Calculated properties

Q: What does r2SCAN give for Ba<sub>2</sub>GePd<sub>2</sub> (#43)?
A: The g(E<sub>F</sub>) is 0.075 per eV per atom.

Task: estimate the r2SCAN result for IrNb<sub>14</sub>Rh (#65).
Answer: g(E<sub>F</sub>) 0.85 per eV per atom

Q: What does r2SCAN give for AgCu<sub>4</sub>Tm (#216)?
A: The g(E<sub>F</sub>) is 0.56 per eV per atom.

Q: What does r2SCAN give for Co<sub>4</sub>HfNi (#216)?
A: The g(E<sub>F</sub>) is 1.15 per eV per atom.

Q: What does r2SCAN give for Co<sub>2</sub>TiZn (#225)?
A: The g(E<sub>F</sub>) is 0.44 per eV per atom.

Task: estimate the r2SCAN result for Mo<sub>6</sub>Ta<sub>2</sub>Ti (#162).
Answer: g(E<sub>F</sub>) 0.64 per eV per atom

Q: What does r2SCAN give for TmCoSi2 (Cmcm)?
A: The g(E<sub>F</sub>) is 0.42 per eV per atom.

Q: What does r2SCAN give for V2NiPt3 (Cmmm)?
A: The g(E<sub>F</sub>) is 0.92 per eV per atom.